DFT results

HSE gives the (C_N + V_N) complex in sinoite (disilicon dinitride oxide) (charge -1, spin 1/2, about C1 symmetry, nucleus: Si with 1 O at 1.64 Å and 2 N at 1.72 to 1.75 Å, with the most spin) (remark: the isotropic part lacks core polarization) an isotropic ²⁹Si hyperfine coupling a of -802 MHz and an axial ²⁹Si hyperfine coupling b (A∥ = a + 2b) of -46.8 MHz. r2SCAN on HSE06 geometries gives Sb on Si's site next to interstitial Si in diamond cubic Si [Fd-3m] (charge 0, spin 1/2, about Cs symmetry, nucleus: Si with 4 Si at 2.33 to 2.36 Å, 5.25 Å from the atom with the most spin, mean of 2 alike) (remark: the isotropic part lacks core polarization) an isotropic ²⁹Si hyperfine coupling a of -21.5 MHz and an axial ²⁹Si hyperfine coupling b (A∥ = a + 2b) of -1.59 MHz. DD-PBE0 on HSE06 geometries gives the (N_i + N_i) complex in 4H-silicon carbide [P6_3mc, hexagonal] (4H polytype, charge +1, spin 1/2, about C1 symmetry, nucleus: Si with 2 N at 1.67 to 1.73 Å and 3 C at 1.79 to 2.24 Å, 1.67 Å from the atom with the most spin) (remark: this charge is never the stable one; the isotropic part lacks core polarization) an isotropic ²⁹Si hyperfine coupling a of 20.2 MHz and an axial ²⁹Si hyperfine coupling b (A∥ = a + 2b) of -0.88 MHz. DD-PBE0 on HSE06 geometries predicts that V_Ge in zincblende Si0.5Ge0.5 (an ordered alloy, charge -1, spin 1/2, about Cs symmetry, nucleus: Si with 4 Ge at 2.40 Å, 4.1 Å from the atom with the most spin, mean of 2 alike) (remark: a lower, rearranged state exists; the state is in doubt; the ground state is unsure; the isotropic part lacks core polarization) has an isotropic ²⁹Si hyperfine coupling a of -11.3 MHz and an axial ²⁹Si hyperfine coupling b (A∥ = a + 2b) of -2.66 MHz. DD-PBE0 on HSE06 geometries predicts that Al on Si's site in α-quartz SiO2 [P3221] (charge +1, spin 1, about C2 symmetry, nucleus: Si with 4 O at 1.60 to 1.63 Å, 3.87 Å from the atom with the most spin, mean of 2 alike) (remark: HSE06, which gave the structure, may spread the hole too far; the isotropic part lacks core polarization) has an isotropic ²⁹Si hyperfine coupling a of 1.02 MHz and an axial ²⁹Si hyperfine coupling b (A∥ = a + 2b) of -0.23 MHz. r2SCAN on HSE06 geometries predicts that P_N in β-silicon nitride [P6_3/m, hexagonal] (charge -1, spin 1/2, on the N site with 3 Si at a mean 1.74 Å, about C1 symmetry, nucleus: Si with 3 N at 1.75 to 1.76 Å, 1 P at 2.18 Å and 1 Si at 2.45 Å, with the most spin) (remark: this charge is never the stable one; the isotropic part lacks core polarization) has an isotropic ²⁹Si hyperfine coupling a of -282 MHz and an axial ²⁹Si hyperfine coupling b (A∥ = a + 2b) of -34.5 MHz.